First-principles data

We ran r²SCAN on the Σ43 (335)[1-10] symmetric tilt grain boundary in rock-salt MgO and found that its nearest-neighbor Mg-Mg distance is 2.56 angstrom, its shortest Mg-O distance is 1.94 angstrom and its nearest-neighbor O-O distance is 2.60 angstrom. We ran r²SCAN on Mg at the Σ3 (112)[1-10] coherent twin boundary in bcc Mo (substituting for Mo, 8.22 solute atoms per nm²) (remark: the solute's site lies off the boundary plane; the solute changed the boundary's structure) and found that its nearest-neighbor Mg-Mg distance (shortest) is 2.73 angstrom, its minimum Mg-Mo distance is 2.75 angstrom, its net Bader charge of the Mg solute atom is 1.53 e and its GB expansion along the plane normal, referenced to the clean GB is 0.10 angstrom.